Calculated properties

AlP (aluminum phosphide) (space group P42/mnm), (0 0 1) slab, 7.8 Å film by WC → electron affinity χ 3.76 eV